Computed values

Calculations on the (11-20) face of ilmenite TiMgO3 (5.1 Å thin film) with MACE-MPA-0 (machine-learned potential) yield a surface energy of 1.11 J/m².